ScZr2Ru2Cu in P-3m1 by PBE → volume 17 Å^3/atom
Ta6NbSb in Pm-3, cubic by r2SCAN → volume 18 Å^3/atom
MnIrAl2 in I4/mmm, tetragonal by r2SCAN → volume 14 Å^3/atom
TlInI2 in R-3m, rhombohedral by r²SCAN+rVV10 → volume 42 Å^3/atom